Simulation summary

According to rev-vdW-DF2, an ordered monolayer of the amine C18H39N (R-NH2 → RNH2*, R = octadecyl) on clean α-Al2O3(1-102) surface (coverage 2.74 molecules nm⁻², 2 per surface cell) has a number of gauche torsions along the tails, Ng of 0 per cell, an avg. no. of bonds to substrate of 1 per molecule and a mean bonding distance between nitrogen in the molecule and aluminum in the surface of 2.01 angstrom.
At the rev-vdW-DF2 level, an ordered monolayer of the aminosilane C16H37NSi (O-H* + R-SiMe2(NMe2) → O-SiMe2R* + HNMe2, R = dodecyl) on hydroxylated monoclinic HfO2(-111), with 2.3 terminal OH and 2.3 bridging OH per nm² (2.29 molecules per nm², 1 per cell) shows a number of gauche torsions along the tails, Ng of 0 per cell, an avg. no. of bonds to substrate of 1 per molecule and a Si_ads–O_surf bond distance of 1.66 angstrom.
At the rev-vdW-DF2 level, an ordered monolayer of the carboxylic acid C7H5F9O2 (R-COOH → RCOO* + H*, R = 1H,1H,2H,2H-perfluorohexyl, H* on a surface anion) on adsorbate-free rutile-type TiO2(110) (coverage 2.09 molecules nm⁻², 2 per surface cell) (remark: sensitive to the slab's thickness) shows a number of gauche torsions along the tails, Ng of 0 per cell, an avg. no. of bonds to substrate of 2 per molecule and a mean bonding distance between oxygen in the molecule and titanium in the surface of 2.07 angstrom.
According to rev-vdW-DF2, an ordered monolayer of the carboxylic acid C11H5F17O2 (R-COOH → RCOO* + ½ H2, R = 1H,1H,2H,2H-perfluorodecyl) on adsorbate-free Rh(111) surface (coverage 2.3 molecules nm⁻², 1 per surface cell) has a number of gauche torsions along the tails, Ng of 0 per cell, an avg. no. of bonds to substrate of 2 per molecule and a mean bonding distance between oxygen in the molecule and rhodium in the surface of 2.08 angstrom.
At the rev-vdW-DF2 level, an ordered monolayer of the alcohol C12H26O (R-OH → RO* + H*, R = dodecyl, H* on a surface anion) on β-Ga2O3, clean (010) surface (coverage 2.91 molecules nm⁻², 2 per surface cell) shows a number of gauche torsions along the tails, Ng of 0 per cell, an avg. no. of bonds to substrate of 1.5 per molecule and a mean bonding distance between oxygen in the molecule and gallium in the surface of 1.94 angstrom.
At the rev-vdW-DF2 level, an ordered monolayer of the phosphonic acid C8H19O3P (R-PO(OH)2 → RPO3* + H2, R = octyl) on uncoated NiAl(110) substrate (coverage 4.33 molecules nm⁻², 1 per surface cell) shows a number of gauche torsions along the tails, Ng of 0 per cell, an avg. no. of bonds to substrate of 4 per molecule, a mean bonding distance between oxygen in the molecule and aluminum in the surface of 1.90 angstrom and an O_ads–Ni_surf bond distance of 2.08 angstrom.
According to rev-vdW-DF2, an ordered monolayer of the carboxylic acid C13H26O2 (R-COOH → RCOO* + H*, R = dodecyl, H* on a surface anion) on bare monoclinic ZrO2(001) (3.73 molecules per nm², 1 per cell) (remark: includes a rearrangement of the surface) has a number of gauche torsions along the tails, Ng of 0 per cell, an avg. no. of bonds to substrate of 3 per molecule and a mean bonding distance between oxygen in the molecule and zirconium in the surface of 2.37 angstrom.
At the rev-vdW-DF2 level, an ordered monolayer of the aminosilane C12H29NSi (O-H* + R-SiMe2(NMe2) → O-SiMe2R* + HNMe2, R = octyl) on 4H-SiC(0001) surface with 1 ML OH (one per outermost Si atom) (coverage 3.05 molecules nm⁻², 1 per surface cell) (remark: on the hexagonally stacked one of this polytype's two terraces) shows a number of gauche torsions along the tails, Ng of 0 per cell, an avg. no. of bonds to substrate of 1 per molecule and a Si_ads–O_surf bond distance of 1.68 angstrom.